DFT results

Crystal & Symmetry & Case & Functional & Remark & Result \\
\hline
NiAs$_{2}$O$_{4}$ & #135 & neutral vacancy on the O sublattice (next to 2 As and 1 Ni), 28-atom supercell & PBEsol & doubtful: the moment doesn't fit the electron count, so bands are partly filled on this k-mesh & net spin moment of the cell 7.888 μB; largest spin moment on one atom 1.563 μB \\
Ba$_{3}$BAsO$_{3}$ & #194 & neutral B on the As site, 32-atom supercell & PBE & - & net spin moment of the cell 2 μB \\
AlBNP & P-6m2 & Si substituting for Al, 11.1% Si & r²SCAN+D3(BJ) & doubtful: the moment doesn't fit the electron count, so bands are partly filled on this k-mesh & net spin moment of the cell 0.556 μB; largest spin moment on one atom 0.031 μB \\
Al$_{4}$Se$_{3}$S & #156 & Cd-on-Al substitution (site 3 of 4), on 1 of 16 sublattice sites & HSEsol & doubtful & net spin moment of the cell 0.987 μB \\
MgZnCl$_{4}$ (magnesium zinc chloride) & #115 & Se-on-Cl substitution (next to 2 Zn), 6.25% Se substitution & LDA & - & net spin moment of the cell 1 μB; largest spin moment on one atom 0.817 μB \\
Ba$_{2}$ZrSnO$_{6}$ (barium zirconium tin oxide) & #225 & Sb-on-Sn substitution, on 1 of 4 sublattice sites & LDA & doubtful & net spin moment of the cell 0.406 μB; largest spin moment on one atom 0.114 μB \\
BaSr$_{2}$MgGe$_{2}$O$_{8}$ & #164 & P-on-O substitution (2-fold site), on 1 of 16 sublattice sites & PBEsol & - & net spin moment of the cell 1 μB; largest spin moment on one atom 0.302 μB \\
cesium hexafluoroplatinate(IV) & #225 & neutral vacancy on the Pt sublattice, 36-atom supercell & PBEsol & - & net spin moment of the cell 4 μB; largest spin moment on one atom 0.654 μB \\
GeSb2Se4 & - & Sn substituting for Sb (site 2 of 2) in a sheet, 1 in 8 & vdW-DF-cx & doubtful & net spin moment of the cell 0.000 μB; largest spin moment on one atom 0.000 μB \\
barium calcium tungstate & #87 & K-on-Ba substitution, on 1 of 6 sublattice sites & PBEsol & - & net spin moment of the cell 0.976 μB; largest spin moment on one atom 0.085 μB \\
wurtzite aluminum phosphide & - & neutral P interstitial, 36-atom supercell & LDA & doubtful & net spin moment of the cell 0.491 μB; largest spin moment on one atom 0.143 μB \\
CaCu3Ti4O12 & Im-3 & Fe substituting for Ti, 12.5% Fe & PBEsol & doubtful: the moment doesn't fit the electron count, so bands are partly filled on this k-mesh & net spin moment of the cell 2.407 μB; largest spin moment on one atom 1.738 μB \\